Computed values

Q: What does DFT (r2SCAN) give for the Mn_Ir + N_i defect complex in iridium (Fm-3m, #225) (108-site supercell)?
A: The Mn–N interatomic distance (most energetically favourable geometry identified) is 1.80 Å.